Computed values

Sc2TiAuN (P4/mmm) by r2SCAN meta-GGA => worst-axis resistivity scaling figure of merit ρ_0 × λ 23.0 ×10⁻¹⁶ Ω m²
Zr4SnC3 (P63/mmc) by r2SCAN meta-GGA => mean Bader basin volume V_Bader of Zr 12.8 Å³, mean Bader basin volume V_Bader of Sn 28.9 Å³, mean Bader basin volume V_Bader of C 14.8 Å³
FrV(SO4)2 (P-3) by r²SCAN+U => electric field gradient (EFG) V_zz at francium nuclei 7.70 ×10²¹ V/m², Fr-site field-gradient asymmetry parameter 0.00, electric field gradient (EFG) V_zz at vanadium nuclei 7.58 ×10²¹ V/m², V-site field-gradient asymmetry parameter 0.00, V quadrupolar coupling constant C_Q (absolute value) 9.53 MHz, highest pure quadrupole resonance frequency of vanadium 2.04 MHz
double perovskite Cs2BiCuCl6 by r²SCAN shifted to the HSE06 gap + spin-orbit coupling => coefficient of direct absorption for 589 nm light 0.00 per μm, maximum theoretical PV efficiency for a 0.5-micrometer-thick absorber (direct absorption only) 9.9 %